{"formula": "ordered Cs0.5Rb0.5Te0.5Se0.5", "sg": "P3m1", "xc": "PBEsol", "remark": "doubtful", "hole eff. mass (directional harmonic avg.) [m₀]": 1.509}
{"formula": "NaLaSeS", "sg": "C2/m", "xc": "PBEsol", "hole eff. mass (directional harmonic avg.) [m₀]": 0.783, "G_VRH [GPa]": 22.64, "VRH-averaged elastic modulus E [GPa]": 56.75, "maximum zone-centre vibrational frequency of the computational cell [cm^-1]": 228.6, "mixing energy relative to NaLaSe2 and NaLaS2 in the R-3m structure [meV/atom]": 5.012, "Poisson's ratio (Voigt–Reuss–Hill average)": 0.253}
{"formula": "YAlCO", "sg": "P63mc", "xc": "MS-B86bl", "hole eff. mass (directional harmonic avg.) [m₀]": 0.608}
{"formula": "K2MgGeSe4", "sg": "I-42m", "xc": "LDA", "remark": "doubtful", "hole eff. mass (directional harmonic avg.) [m₀]": 1.124}
{"formula": "ordered Mg0.4Cd0.6Se0.4Te0.6", "sg": "Imm2", "xc": "LDA", "hole eff. mass (directional harmonic avg.) [m₀]": 0.235}
{"formula": "CaCdO2", "sg": "R-3m", "xc": "mTASK", "hole eff. mass (directional harmonic avg.) [m₀]": 0.846}
{"formula": "ordered Mg0.2Cd0.8Te", "sg": "I-4", "xc": "r2SCAN", "hole eff. mass (directional harmonic avg.) [m₀]": 0.268, "G_VRH [GPa]": 13.92, "VRH-averaged elastic modulus E [GPa]": 37.37, "single-crystal elastic constant C11 [GPa]": 54.83, "single-crystal elastic constant C12 [GPa]": 30.04, "single-crystal elastic constant C13 [GPa]": 34.06}
{"formula": "ordered Ga0.6Al0.4As0.8Sb0.2", "sg": "Imm2", "xc": "r2SCAN", "hole eff. mass (directional harmonic avg.) [m₀]": 0.171}
{"formula": "NaLiSrSiO4", "sg": "I-4", "xc": "r2SCAN", "hole eff. mass (directional harmonic avg.) [m₀]": 5.450, "maximum zone-centre vibrational frequency of the computational cell [cm^-1]": 876.4, "mixing energy relative to Li2SrSiO4 and Na2SrSiO4 in the I-42m structure [meV/atom]": -14.32}
{"formula": "BeCd2ZnS4", "sg": "R3m", "xc": "LDA", "hole eff. mass (directional harmonic avg.) [m₀]": 0.404}
{"formula": "CdBiS2I", "sg": "C2/m", "xc": "LDA", "hole eff. mass (directional harmonic avg.) [m₀]": 0.841}
{"formula": "MgB2O4", "sg": "C2/c", "xc": "PBEsol", "remark": "doubtful", "hole eff. mass (directional harmonic avg.) [m₀]": 3.483}
{"formula": "K2Li2PtO4", "sg": "C2/m", "xc": "MGGAC", "hole eff. mass (directional harmonic avg.) [m₀]": 3.204}
{"formula": "SnHg2MgTe4", "sg": "I-4", "xc": "PBEsol", "hole eff. mass (directional harmonic avg.) [m₀]": 0.764}
{"formula": "LaBr2I", "sg": "Cmcm", "xc": "PBEsol", "hole eff. mass (directional harmonic avg.) [m₀]": 0.705, "G_VRH [GPa]": 10.13, "VRH-averaged elastic modulus E [GPa]": 25.01, "Poisson's ratio (Voigt–Reuss–Hill average)": 0.234, "longitudinal acoustic velocity (polycrystalline average) [km s⁻¹]": 2.319, "polycrystalline transverse sound velocity [km s⁻¹]": 1.366}
{"formula": "Na2LiInBrCl5", "sg": "P1", "xc": "TASK", "remark": "doubtful", "hole eff. mass (directional harmonic avg.) [m₀]": 5.259}